Simulation summary

When Mo3 Re1 S8 in P-6m2, No. 187 is calculated with PBE (remark: doubtful: it includes the strain energy of another functional's geometry), the formation energy is -0.71 eV/atom.
When cadmoindite (cadmium indium sulfide) is calculated with PBE (remark: doubtful: it includes the strain energy of another functional's geometry), the formation energy is -0.58 eV/atom.
When ordered Sn0.5Si0.5O2 in P2_1, No. 4 (-1.5% biaxial strain in the (010) plane) is calculated with GLLB-SC, the calculated smallest direct gap is 5.258 eV.
We ran PET-MAD-S 1.6 (machine-learned potential) on Hf1 N4 V3 in R-3m, No. 166 and found that its formation energy is -1.34 eV/atom.
When Fe2 Ni3 Ru3 in Pmmm, No. 47 (-1.2% uniaxial strain along [010]) is calculated with PET-OMat-S (machine-learned potential), the energy relative to the unstrained cell is 0.878 meV/atom and the uniaxial stress, positive in tension is -1.905 GPa.
We ran RPBE on Al1 Ga1 In1 P3 in P3m1, No. 156 (-2.25% uniaxial strain along [1-100]) and found that its energy relative to the unstrained cell is 3.907 meV/atom and its uniaxial stress, positive in tension is -2.381 GPa.
When ordered PtGe0.25Si0.75 in Pm, No. 6 (+2.4% uniaxial strain along [100], other dimensions held) is calculated with PBEsol, the mean distance to the nearest neighbour is 2.442 Å, the shortest distance from Ge to its first shell of neighbours is 2.520 Å and the longest distance from Ge to its first shell of neighbours is 2.950 Å.
When Mo1 Se5 V1 in I4mm, No. 107 is calculated with PBE, the volume is 36.1 Å³/atom.